crystal; symmetry; method; minimum optical phonon frequency ω_min at the Γ point (imaginary modes negative) [cm^-1]
PdAuIn2; P-3m1; GGA-PBEsol; 93.17